{"formula": "TaCl₅ adsorbed on Al-terminated Al₃Ta(110) precovered with 4.3 I per nm²", "case": "slab area 1.4 × 10⁻¹⁴ cm² per cell", "xc": "r2SCAN+rVV10//rev-vdW-DF2", "remark": "the same calculation in rev-vdW-DF2 missed its lab check on clean surfaces; it binds differently on the clean surface", "change in adsorption energy relative to the clean surface (positive = weaker binding) [eV]": 1.78}
{"formula": "zinc-blende GaAs", "case": "interstitial chlorine atom, net charge +1 e", "xc": "PBEsol (partly with r2SCAN force constants) + T-matrix", "remark": "not checked against measurements; the defect's scattering is probably a little low; a charged defect's resonance can depend on the cell's size; from a small supercell, whose images affect the defect strongly; rough, as an atom is too loosely held to be harmonic", "lowest phonon scattering resonance frequency (sharp or broad) from phase-shift analysis [THz]": 1.2}
{"formula": "amorphous In-Ga-Zn oxide (In:Ga:Zn = 2:1:3)", "case": "In atom (bonded to 6 O; 3.97 Å from the defect) at an O vacancy holding one H (charge +1; as H on metal; the missing O was bonded to 2 In and 1 Ga; nearest metals In at 2.1 Å, In at 2.3 Å, Ga at 2.7 Å, Zn at 3.0 Å and Ga at 3.2 Å)", "xc": "r2SCAN", "remark": "not checked against measurements; a learned potential made the glass; includes a lasting rearrangement of the glass; without the cell's charged background, about 0.2 eV higher per unit of positive charge; with the core hole its sign may differ", "initial-state In 1s core-level binding energy shift relative to the In average in the defect-free film [eV]": 0.19, "ΔEB(In 1s, initial state) with respect to the same site in the defect-free cell [eV]": 0.05}
{"formula": "a single N adatom on monolayer WS2", "xc": "PBEsol", "remark": "the same calculation in r2SCAN+rVV10 missed its lab check on barriers; the adatom is metastable, as it's lower once it enters or rearranges the surface; it may sink or react before it hops; the saddle lies beneath the surface", "Ea for hopping along the fast-diffusion direction [eV]": 1.404}
{"formula": "adsorbate-free Ir(111)", "case": "loss peak (mostly the C-H stretch of CH3 bonded to N; the highest in wavenumber of 3 such) in the infrared difference spectrum (after less before, reacting groups only, field normal to the surface, 20 cm-1 line width) of the step NMe2* + H* → HNMe2 (earlier: HNMe2 dissociates at a bond to H), computational cell 1.0 nm² in area", "xc": "r2SCAN+rVV10", "remark": "not checked against measurements; the product may have lower forms", "equivalent single-line IR intensity of the bleach (peak-height basis, per cell) [km/mol]": 36}
{"formula": "amorphous In-Zn oxide (In:Zn = 1:2)", "case": "O atom (bonded to 1 In and 3 Zn; 3.59 Å from the defect) at an O vacancy (charge +2; the missing O was bonded to 1 In and 3 Zn; nearest metals Zn at 1.8 Å, In at 2.5 Å, Zn at 2.5 Å, Zn at 2.6 Å and In at 3.3 Å)", "xc": "r2SCAN", "remark": "such values missed their lab check; a learned potential made the glass; includes a lasting rearrangement of the glass", "C_Q(¹⁷O) [MHz]": 1.88, "ηQ": 0.89}
{"formula": "amorphous gallium-zinc oxide (2:1 Ga:Zn)", "case": "Ga atom (bonded to 4 O; 3.64 Å from the defect) at interstitial H (charge -1; as a hydroxyl; nearest metals Ga at 2.2 Å, Ga at 2.2 Å, Zn at 2.4 Å, Ga at 2.9 Å and Ga at 3.1 Å)", "xc": "r2SCAN", "remark": "such values missed their lab check; a learned potential made the glass; metals trap two of the electrons", "nuclear quadrupole coupling constant C_Q of ⁷¹Ga [MHz]": 19.6, "ηQ": 0.17}
{"formula": "adsorbate-free Nb(110)", "case": "reaction CoCp(CO)2 → Co(C5H5)(CO)* + CO* (dissociative adsorption), slab model with a 1.23 nm² lateral cell", "xc": "transition-state theory on rev-vdW-DF2//r2SCAN+rVV10", "remark": "r2SCAN+rVV10 missed its lab check on barriers; a higher saddle may lie on the way", "log10 k (s⁻¹) for barrier crossing from the adsorbed state, 100 °C": 5.8, "log10 k (s⁻¹) for barrier crossing from the adsorbed state, 200 °C": 7.4, "log10 k (s⁻¹) for barrier crossing from the adsorbed state, 300 °C": 8.4, "log10 k (s⁻¹) for barrier crossing from the adsorbed state, 400 °C": 9.1}
{"formula": "Ga_Ta in a-Ta₇₅Si₂₅", "case": "average over sites", "xc": "PBEsol on r2SCAN geometries", "remark": "not checked against measurements; a learned potential made the glass", "site-substitution energy against elemental bulk Ga and Ta [eV]": 0.11}
{"formula": "bare W(110)", "case": "C atom (in C6H18N3Ti; bonded to 3 H and N; one of 6 alike) of the adsorbed product of the step Ti(NMe2)4 → Ti(NMe2)3* + NMe2*, coverage 0.88 per nm²", "xc": "PBEsol ΔSCF on r2SCAN+rVV10 geometries", "remark": "not checked against measurements; the product may have lower forms", "core-level C 1s binding-energy shift (relative to C bonded to 3 H and N in gaseous Ti(NMe2)4, a mean over 8 such atoms, after adding the adsorbate-free surface's work function) [eV]": -0.67}
{"formula": "β-Si3N4(0001) with 6.0 NH2 and 6.0 NH per nm²", "case": "reaction N-SiHCl2* + N → N-SiCl2* + NH (hydrogen abstraction by a radical; following N-H* + SiHCl3 → N-SiHCl2* + HCl; the grafted Si is bonded to one NH of the surface), 1.50 nm² cell", "xc": "rev-vdW-DF2//r2SCAN+rVV10", "remark": "not checked against measurements", "E_rxn (non-interacting reactants to non-interacting products) [eV]": 0.17, "reaction energy ΔEr before product desorption, referenced to the separated reactants [eV]": -0.05, "desorption energy of the gaseous byproduct [eV]": 0.22}
{"formula": "transition state of the gas-phase ligand metathesis of ZrF₄ with SiH₂Cl₂ yielding ZrHF₃ and SiHCl₂F", "case": "reaction step 2 of 2 on the singlet potential energy surface", "xc": "ωB97X-D3(BJ)", "absolute value of the imaginary frequency [1/cm]": 55, "sum of Hirshfeld atomic charges Σq over the fragment from reactant 1 [e]": -0.11}
{"formula": "Ar impurity at the (101̄2) symmetric tilt boundary with [12̄10] tilt axis in hexagonal close-packed Ru", "case": "solute swapped for a Ru atom 3.4 Å from the plane of the boundary, one per 0.69 nm² of boundary area", "xc": "r2SCAN", "remark": "this method missed its lab check", "E_seg vs. substitutional solute in bulk Ru (E_seg < 0: segregation favored) [eV]": -1.11}
{"formula": "Sc-N bond breaking by OH⁻(aq) in ScN modeled as a Sc(OH)F(H₂O)-NHSc(OH)₂(H₂O) cluster", "case": "hydrolysis reaction, 3 additional explicit waters, etchant concentration 1 mol/L", "xc": "ωB97M-V/C-PCM//B3LYP-D4", "remark": "this method missed its lab check; includes the metal's uptake of water; the metal may hold too few waters; forms with a further bridge, which can be much lower, were left out", "Gibbs free energy of association of the separated reactants into the reactant complex at 25 °C [kJ mol⁻¹]": -125.9, "free energy of the activated complex relative to the isolated reactants, Sc-N rupture and H transfer, 25 °C [kJ mol⁻¹]": -80.4, "G(product complex) − G(separated reactants) at 25 °C [kJ mol⁻¹]": -181.7}
{"formula": "corundum (Al₂O₃)", "case": "manganese on the aluminum site, charge 0, spin 2, about C1 symmetry, nucleus: O with 3 Al at 1.83 to 1.94 Å and 1 Mn at 1.96 Å, 1.96 Å from the atom with the most spin", "xc": "PBEsol on HSE06 geometries", "isotropic part of the ¹⁷O hyperfine tensor [MHz]": -8.92, "¹⁷O anisotropic HFCC A_aniso (A∥ = A_iso + 2A_aniso) [MHz]": -1.02, "quadrupolar coupling constant χ of oxygen-17 [MHz]": 2.10, "N↑ − N↓ in the atom's Voronoi cell [electrons]": 0.086}
{"formula": "the reaction MoCp2Cl2* → MoCp2Cl* + Cl* on Mo(110) precovered with 11.4 O per nm²", "case": "1.75 nm² cell", "xc": "harmonic transition-state theory on RPBE//rev-vdW-DF2", "remark": "the layer has a lower arrangement that the search missed; the barrier may be far too high, as the path may not begin at the reactant's lowest pose; the layer rearranges into a higher form than its reference, and a lower one may exist; no saddle was found on the path; may be too fast, as any rise to the separated fragments isn't counted", "decadic logarithm of the forward rate coefficient in s⁻¹ at 200 °C": 8.2, "decadic logarithm of the forward rate coefficient in s⁻¹ at 300 °C": 9.3, "decadic logarithm of the forward rate coefficient in s⁻¹ at 400 °C": 10.0}